Within PBE0-D3(BJ), the gas-phase reaction InCl2(OtBu) → InCl(OtBu) + Cl is found to have a In-Cl distance to the leaving ligand in the reactant of 2.313 Å, a total Wiberg-Mayer bond order to the leaving ligand of 0.88, a relaxed force constant of the bond that breaks of 211 N/m, a Bader charge on the leaving ligand in the reactant of -0.57 e and an electronic dissociation energy to unrelaxed fragments of 368 kJ/mol.